Calculations on an O vacancy (charge +2; 4.2 Å into the amorphous Al2O3 from the interface; nearest its centre are Al at 1.6 Å, O at 1.8 Å and Al at 1.9 Å) in a stack of a-ZrO2/a-Al2O3 stack with PBEsol on HSE06 geometries (remark: atoms' shifts narrowly missed their lab check; one small model of the interface; includes a wider rearrangement of the stack) yield an initial-state Al 2p binding-energy shift caused by the defect (one atom 2.7 Å from the defect's centre) of 0.53 eV, an initial-state O 1s binding-energy shift caused by the defect (one atom 2.8 Å from the defect's centre) of 0.81 eV, an initial-state O 1s binding-energy shift caused by the defect (one atom 2.9 Å from the defect's centre, the lower in value of 2 sorts there) of -0.25 eV, an initial-state O 1s binding-energy shift caused by the defect (one atom 2.9 Å from the defect's centre, the higher in value of 2 sorts there) of 0.11 eV, an initial-state Al 2p binding-energy shift caused by the defect (one atom 2.9 Å from the defect's centre) of 0.33 eV and an initial-state O 1s binding-energy shift caused by the defect (one atom 3.1 Å from the defect's centre) of 0.37 eV.
Calculations on an O vacancy with added F (charge +1; 5.1 Å into the amorphous Al2O3 from the interface; nearest its centre are F at 0.0 Å, Al at 1.8 Å and Al at 2.0 Å) in a stack of amorphous Al2O3 on amorphous In3GaZn2O8 with PBEsol on HSE06 geometries (remark: atoms' shifts narrowly missed their lab check; one small model of the interface) yield an initial-state Al 2p binding-energy shift caused by the defect (one atom 1.8 Å from the defect's centre) of 0.72 eV, an initial-state Al 2p binding-energy shift caused by the defect (one atom 2.0 Å from the defect's centre) of 0.42 eV, an initial-state Al 2p binding-energy shift caused by the defect (one atom 2.5 Å from the defect's centre) of 0.60 eV, an initial-state O 1s binding-energy shift caused by the defect (one atom 2.5 Å from the defect's centre) of 0.62 eV, an initial-state Al 2p binding-energy shift caused by the defect (one atom 2.6 Å from the defect's centre) of 0.46 eV and an initial-state O 1s binding-energy shift caused by the defect (one atom 2.6 Å from the defect's centre, the lower in value of 2 sorts there) of 0.25 eV.